DFT results

[PBE+D3(BJ)] SnSSe [P21/m], sheet, 2 layers: mean nearest-neighbour distance = 2.631 Å, thickness d from the bottommost to the topmost atom = 9.198 Å, average layer-to-layer distance = 5.963 Å
[DFT (PBE)] InGaAlAs3, (010) film, about 10 Å thick ({100} on the underlying tetragonal axes), with Sb for the outermost As: mean nearest-neighbour distance = 2.541 Å, thickness d from the bottommost to the topmost atom = 9.497 Å, distance from a substituted site to the nearest host atom in the film = 2.620 Å
[DFT (PBEsol)] 4H-Ag [P63/mmc], (0001) surface, 11.8 Å film: mean nearest-neighbour distance = 2.852 Å, slab thickness d between the centres of the outermost atoms = 9.415 Å, shortest interatomic distance = 2.852 Å
[PBE+D3(BJ)] monoclinic ZrPtSe₂Te₂ [Pm], 2D sheet, 2 layers: mean nearest-neighbour distance = 2.616 Å, thickness d from the bottommost to the topmost atom = 9.432 Å, average layer-to-layer distance = 5.927 Å
[DFT (PBE)] clinopyroxene MgGeO3 [C2/c], (001) surface, 5.1 Å film: mean nearest-neighbour distance = 1.813 Å, slab thickness d between the centres of the outermost atoms = 4.455 Å, shortest interatomic distance = 1.713 Å
[DFT (PBE)] hexagonal Mn₂SbBi [P6̄m2], (112̄0) surface plane, 6.3 Å film: mean nearest-neighbour distance = 2.753 Å, slab thickness d between the centres of the outermost atoms = 4.426 Å, shortest interatomic distance = 2.697 Å
[DFT (PBEsol)] orthorhombic PdNiGe₂ [Pmn2₁], (100) surface plane, 5.3 Å film: mean nearest-neighbour distance = 2.354 Å, slab thickness d between the centres of the outermost atoms = 3.549 Å, shortest interatomic distance = 2.296 Å
[DFT (PBEsol)] trigonal platinum diantimonide [P3̄m1], (112̄0) surface plane, 9.8 Å film: mean nearest-neighbour distance = 2.629 Å, slab thickness d between the centres of the outermost atoms = 7.559 Å, shortest interatomic distance = 2.602 Å
[PBE+D3(BJ)] Hf3ZrS4Se4 [P3m1], sheet, 1 layer: mean nearest-neighbour distance = 2.590 Å, thickness d from the bottommost to the topmost atom = 3.040 Å, lattice constant a = 7.373 Å
[DFT (PBE)] rhombohedral CoPd [R3̄m], (101̄0) surface plane, 3.9 Å film: mean nearest-neighbour distance = 2.496 Å, slab thickness d between the centres of the outermost atoms = 2.923 Å, shortest interatomic distance = 2.341 Å
[DFT (PBEsol)] TiGeSb [P4/nmm], (100) surface, 5.5 Å film: mean nearest-neighbour distance = 2.715 Å, slab thickness d between the centres of the outermost atoms = 3.777 Å, shortest interatomic distance = 2.632 Å
[PBE+D3(BJ)] rhombohedral BiSbS₃ [R3m], 2D sheet, 2 layers: mean nearest-neighbour distance = 2.735 Å, thickness d from the bottommost to the topmost atom = 15.72 Å, average layer-to-layer distance = 9.156 Å